First-principles data

hexagonal TiMoP [P-62m, No. 189]; PBEsol, Reuss's bound at 300 K; PBEsol Reuss bulk modulus K_R at room temperature: 217 GPa
cubic Li2CaIn [Fm-3m, No. 225]; PBEsol, Reuss's bound at 300 K; PBEsol Reuss bulk modulus K_R at room temperature: 26.9 GPa